Computed values

| Formula | Case | Theory | Remark | Result |
|---|---|---|---|---|
| surface reaction CH₃N(CH₂)CH₂_ads → CH₃N(CH)CH₂_ads + H_ads on single-crystal Pt(111) | - | harmonic transition-state theory on optB88-vdW//rev-vdW-DF2 | the same calculation in rev-vdW-DF2 missed its lab check on barriers | log10 k_fwd (s⁻¹) at 200 °C 6.7; log10 k_fwd (s⁻¹) at 300 °C 8.1; log10 k_fwd (s⁻¹) at 400 °C 9.0; log10 of the reverse reaction rate per site in s⁻¹ at unit coverages and 300 °C 5.4 |
| elementary step SiF₂CH₃* → CH₃* + SiF₂* on CoSi₂(110) with mixed Co/Si termination | - | harmonic transition-state theory on r2SCAN+rVV10//rev-vdW-DF2 | the same calculation in rev-vdW-DF2 missed its lab check on barriers | log10 k_fwd (s⁻¹) at 200 °C 4.5; log10 k_fwd (s⁻¹) at 300 °C 5.8; log10 k_fwd (s⁻¹) at 400 °C 6.7; log10 of the reverse reaction rate per site in s⁻¹ at unit coverages and 300 °C 8.0 |
| the reaction CHCCHO* → CHCCH* + O* on Rh(100) | - | harmonic transition-state theory on rev-vdW-DF2 | this method missed its lab check on barriers | log10 k_fwd (s⁻¹) at 200 °C 1.5; log10 k_fwd (s⁻¹) at 300 °C 3.5; log10 k_fwd (s⁻¹) at 400 °C 5.0; log10 of the reverse reaction rate per site in s⁻¹ at unit coverages and 300 °C 3.8; log10 of the reaction probability per gas-surface collision at 300 °C 0.0 |
| reaction Ru(acac)2(CO)2* + O* → Ru(CH3C(O)CHC(CH2)O)(acac)(CO)2* + OH* on Ru(10-15) precovered with 5.9 O per nm² | 1.69 nm² cell, acac: acetylacetonate | harmonic transition-state theory on optB88-vdW//rev-vdW-DF2 | the same calculation in rev-vdW-DF2 missed its lab check on clean surfaces' barriers; the layer rearranges into a higher form than its reference, and a lower one may exist; the search may have missed a lower arrangement of the layer; may be too fast, as any rise to the separated fragments isn't counted | base-10 logarithm of the per-site forward rate constant in s⁻¹ at 200 °C and unit coverages -1.4; base-10 logarithm of the per-site forward rate constant in s⁻¹ at 300 °C and unit coverages 1.2; base-10 logarithm of the per-site forward rate constant in s⁻¹ at 400 °C and unit coverages 2.9 |
| surface reaction CHCHCCHC* → CHCHCCH* + C* on tetragonal MoSi₂(110) with a mixed molybdenum/silicon termination | - | harmonic transition-state theory on r2SCAN+rVV10//rev-vdW-DF2 | the same calculation in rev-vdW-DF2 missed its lab check on barriers | log10 k_fwd (s⁻¹) at 200 °C -1.4; log10 k_fwd (s⁻¹) at 300 °C 1.2; log10 k_fwd (s⁻¹) at 400 °C 3.0; log10 of the reverse reaction rate per site in s⁻¹ at unit coverages and 300 °C -0.5 |
| dissociation of adsorbed HCOOH into adsorbed CHOH and O on the Ir(211) surface precovered with 1.6 MeCp ligands per nm² | 1.82 nm² surface supercell | harmonic transition-state theory on rev-vdW-DF2 | this method missed its lab check on clean surfaces' barriers | log10 k_fwd (s⁻¹) at 200 °C 6.7; log10 k_fwd (s⁻¹) at 300 °C 7.7; log10 k_fwd (s⁻¹) at 400 °C 8.4; log10 of the reverse reaction rate per site in s⁻¹ at unit coverages and 300 °C 2.1 |
| reaction CH₃N(CH₂)CH₂* → CH₃NCH₂* + CH₂* on Al/Cu-terminated θ-CuAl₂(101) | - | harmonic transition-state theory on RPBE//rev-vdW-DF2 | - | log10 k_fwd (s⁻¹) at 200 °C 1.6; log10 k_fwd (s⁻¹) at 300 °C 3.7; log10 k_fwd (s⁻¹) at 400 °C 5.2; log10 of the reverse reaction rate per site in s⁻¹ at unit coverages and 300 °C 0.4 |
| dissociation of adsorbed Si₂H₆ into SiH₃SiH₂* and H* on the Co/Si-terminated (100) surface of CoSi at an EtCp precoverage of 1.9 nm⁻² | 1.56 nm² surface supercell | harmonic transition-state theory on optB88-vdW//rev-vdW-DF2 | the same calculation in rev-vdW-DF2 missed its lab check on clean surfaces' barriers; it may split as it lands | log10 k_fwd (s⁻¹) at 200 °C 10.3; log10 k_fwd (s⁻¹) at 300 °C 10.8; log10 k_fwd (s⁻¹) at 400 °C 11.2 |
| fragmentation of adsorbed Al(CH₂CHCH₂)(C₂H₅) into Al(C₂H₅) and CH₂CHCH₂ adspecies on Al-terminated Ni₂Al₃(101̄1) | - | harmonic transition-state theory on optB88-vdW//rev-vdW-DF2 | the same calculation in rev-vdW-DF2 missed its lab check on barriers; the saddle has no imaginary mode on a rigid slab | log10 k_fwd (s⁻¹) at 200 °C 12.3; log10 k_fwd (s⁻¹) at 300 °C 12.3; log10 k_fwd (s⁻¹) at 400 °C 12.3; log10 of the reverse reaction rate per site in s⁻¹ at unit coverages and 300 °C 7.1 |
| reaction Ru(Me-amd)2(CO)2* → Ru(Me-amd)(CO)2* + Me-amd* on Al-terminated RuAl(100) precovered with 1.9 CH3CH(CH2)CH3 per nm² | 1.61 nm² cell, Me-amd: N,N'-dimethylacetamidinate | harmonic transition-state theory on rev-vdW-DF2 | this method missed its lab check on clean surfaces' barriers; the barrier may be far too high, as the path may not begin at the reactant's lowest pose; DFT didn't follow the whole path; may be too fast, as any rise to the separated fragments isn't counted | log10 k_fwd (s⁻¹) at 200 °C 2.3; log10 k_fwd (s⁻¹) at 300 °C 4.1; log10 k_fwd (s⁻¹) at 400 °C 5.3; log10 of the reactive uptake coefficient at 300 °C, excluding site blocking by the layer 0.0 |
| bond scission in adsorbed HCHO yielding CH₂* + O* on the Si/Ti-terminated (131) plane of the C54 polymorph of TiSi₂ (Miller indices for a < b < c) | - | harmonic transition-state theory on RPBE//rev-vdW-DF2 | - | log10 k_fwd (s⁻¹) at 200 °C 4.5; log10 k_fwd (s⁻¹) at 300 °C 6.0; log10 k_fwd (s⁻¹) at 400 °C 7.0; log10 of the reverse reaction rate per site in s⁻¹ at unit coverages and 300 °C -6.5; log10 of the reaction probability per gas-surface collision at 300 °C 0.0 |
| formation of cyclo[C(CH₃)(NCH₃)N(CH₃)Si]* and H* from cyclo[C(CH₃)(NCH₃)N(CH₃)SiH]* on the Ni(111) facet | - | harmonic transition-state theory on optB88-vdW//rev-vdW-DF2 | the same calculation in rev-vdW-DF2 missed its lab check on barriers; no saddle was found on the path | log10 k_fwd (s⁻¹) at 200 °C 12.9; log10 k_fwd (s⁻¹) at 300 °C 13.0; log10 k_fwd (s⁻¹) at 400 °C 13.1 |
| surface reaction Ni(CH₂CHCH₂)₂(ads) → Ni(CH₂CHCH₂)(ads) + CH₂CHCH₂(ads) on Al/Ni-terminated NiAl(110) with preadsorbed Ni at a coverage of 22.4 nm⁻² | 0.94 nm² surface supercell | harmonic transition-state theory on optB88-vdW//rev-vdW-DF2 | the same calculation in rev-vdW-DF2 missed its lab check on clean surfaces' barriers; the surface itself rearranges; the layer rearranges into a higher form than its reference, and a lower one may exist; an adsorbed state may be short-lived; the barrier may be too high, as the path starts above the reactants' lowest state; the saddle has no imaginary mode on a rigid slab; the saddle is mainly another motion than the bond's breaking; may be too fast, as any rise to the separated fragments isn't counted | log10 k_fwd (s⁻¹) at 200 °C 7.9; log10 k_fwd (s⁻¹) at 300 °C 8.7; log10 k_fwd (s⁻¹) at 400 °C 9.2 |
| SiH₃N(CH₃)₂* → SiH₂N(CH₃)₂* + H* on Si-terminated Mo₃Si(110) with 8.9 Si/nm² preadsorbed | 1.35 nm² surface supercell | harmonic transition-state theory on r2SCAN+rVV10//rev-vdW-DF2 | the same calculation in rev-vdW-DF2 missed its lab check on clean surfaces' barriers; may be too fast, as any rise to the separated fragments isn't counted | log10 k_fwd (s⁻¹) at 200 °C 8.5; log10 k_fwd (s⁻¹) at 300 °C 9.1; log10 k_fwd (s⁻¹) at 400 °C 9.6; log10 of the reaction probability per gas-surface collision at 300 °C -0.2 |
| reaction Ru(CO)2* → Ru(CO)* + CO* on Ru/Si-terminated CsCl-type RuSi(110) precovered with 8.2 SiCl per nm² | 0.97 nm² surface supercell | harmonic transition-state theory on rev-vdW-DF2 | this method missed its lab check on clean surfaces' barriers; the surface itself rearranges; the layer rearranges into a higher form than its reference, and a lower one may exist; the layer has a lower arrangement that the search missed; the barrier may be too high, as the path starts above the reactants' lowest state; the search may have missed a lower arrangement of the layer; the layer is metastable; no saddle was found on the path | log10 k_fwd (s⁻¹) at 200 °C 4.7; log10 k_fwd (s⁻¹) at 300 °C 6.2; log10 k_fwd (s⁻¹) at 400 °C 7.3 |
| the reaction CH3N(CH2)CH2* → CH2NCH2* + CH3* on Al/Cu-terminated η2-CuAl(001) (axes b < c < a) | - | harmonic transition-state theory on optB88-vdW//rev-vdW-DF2 | the same calculation in rev-vdW-DF2 missed its lab check on barriers; a stray imaginary mode, so a lower structure may lie near | log10 k_fwd (s⁻¹) at 200 °C -3.4; log10 k_fwd (s⁻¹) at 300 °C -0.3; log10 k_fwd (s⁻¹) at 400 °C 2.0; log10 of the reverse reaction rate per site in s⁻¹ at unit coverages and 300 °C -6.0 |
| reaction SiH3CH3* → CH3* + SiH3* on Si-terminated PtSi(011) (axes b < a < c) precovered with 17.7 Pt per nm² | 1.58 nm² surface supercell | harmonic transition-state theory on rev-vdW-DF2 | this method missed its lab check on clean surfaces' barriers; an adsorbed state may be short-lived; it may split as it lands; only an estimate, as no saddle converged | log10 k_fwd (s⁻¹) at 200 °C 5.4; log10 k_fwd (s⁻¹) at 300 °C 6.3; log10 k_fwd (s⁻¹) at 400 °C 7.0 |
| the reaction N(CH3)2* → CH3NCH2* + H* on Al-terminated Al3Ta(110) precovered with 8.6 O per nm² | 1.4 nm² cell | harmonic transition-state theory on rev-vdW-DF2 | this method missed its lab check on clean surfaces' barriers; the surface itself rearranges; the layer rearranges into a lower form than its reference; the layer has a lower arrangement that the search missed; counts from the reactant's rearranged layer; the search may have missed a lower arrangement of the layer | log10 k_fwd (s⁻¹) at 200 °C -2.1; log10 k_fwd (s⁻¹) at 300 °C 0.7; log10 k_fwd (s⁻¹) at 400 °C 2.7 |
| C₂H₄–H bond-breaking step C₂H₅* → C₂H₄* + H* on Al-terminated D023-ZrAl₃(110) | - | harmonic transition-state theory on r2SCAN+rVV10//rev-vdW-DF2 | the same calculation in rev-vdW-DF2 missed its lab check on barriers | log10 k_fwd (s⁻¹) at 200 °C 0.6; log10 k_fwd (s⁻¹) at 300 °C 2.7; log10 k_fwd (s⁻¹) at 400 °C 4.2; log10 of the reverse reaction rate per site in s⁻¹ at unit coverages and 300 °C 3.7 |
| F loss from SiF₂I* to give SiFI* and F* on the Si-terminated (210) facet of HfSi (axis convention b < c < a) | - | harmonic transition-state theory on rev-vdW-DF2 | this method missed its lab check on barriers | log10 k_fwd (s⁻¹) at 200 °C 9.6; log10 k_fwd (s⁻¹) at 300 °C 10.2; log10 k_fwd (s⁻¹) at 400 °C 10.7; log10 of the reverse reaction rate per site in s⁻¹ at unit coverages and 300 °C 10.0 |
| the reaction N2O* → NO* + N* on Mo(110) precovered with 10.7 CO per nm² | 1.12 nm² cell | harmonic transition-state theory on optB88-vdW//rev-vdW-DF2 | the same calculation in rev-vdW-DF2 missed its lab check on clean surfaces' barriers; an adsorbed state may be short-lived; the barrier may be too high, as the path starts above the reactants' lowest state | log10 k_fwd (s⁻¹) at 200 °C 8.0; log10 k_fwd (s⁻¹) at 300 °C 9.0; log10 k_fwd (s⁻¹) at 400 °C 9.7 |
| the reaction H2* + Cl* → HCl* + H* on Si-terminated Mo5Si3(110) | - | harmonic transition-state theory on r2SCAN+rVV10//rev-vdW-DF2 | the same calculation in rev-vdW-DF2 missed its lab check on barriers | base-10 logarithm of the per-site forward rate constant in s⁻¹ at 200 °C and unit coverages -4.0; base-10 logarithm of the per-site forward rate constant in s⁻¹ at 300 °C and unit coverages -1.7; base-10 logarithm of the per-site forward rate constant in s⁻¹ at 400 °C and unit coverages 0.0; log10 of the reverse reaction rate per site in s⁻¹ at unit coverages and 300 °C 7.8 |
| the reaction SiH3N(CH3)2* → N(CH3)2* + SiH3* on Si-terminated NiSi2(111) precovered with 15.6 Ni per nm² | 1.15 nm² cell | harmonic transition-state theory on r2SCAN+rVV10//rev-vdW-DF2 | the same calculation in rev-vdW-DF2 missed its lab check on clean surfaces' barriers; may be too fast, as any rise to the separated fragments isn't counted | log10 k_fwd (s⁻¹) at 200 °C 0.8; log10 k_fwd (s⁻¹) at 300 °C 3.0; log10 k_fwd (s⁻¹) at 400 °C 4.5; log10 of the reaction probability per gas-surface collision at 300 °C 0.0 |
| SiCl₄* → SiCl₃* + Cl* on NiSi(111) (Ni/Si-terminated) with 1.9 nm⁻² of preadsorbed N,N'-dimethylacetamidinate | 1.54 nm² cell, Me-amd: N,N'-dimethylacetamidinate | harmonic transition-state theory on RPBE//rev-vdW-DF2 | the search may have missed a lower arrangement of the layer; the saddle is mainly another motion than the bond's breaking; may be too fast, as any rise to the separated fragments isn't counted; the reactant is unbound in this method, so this means little | log10 k_fwd (s⁻¹) at 200 °C 5.2; log10 k_fwd (s⁻¹) at 300 °C 6.5; log10 k_fwd (s⁻¹) at 400 °C 7.4 |